DFT results

tetragonal AlPt2Mg(100) surface in I4/mmm, 6.1 Å thin film by vdW-DF3-opt2 -> electronic density of states near the Fermi level (within about 0.2 eV) 0.419 states/eV per atom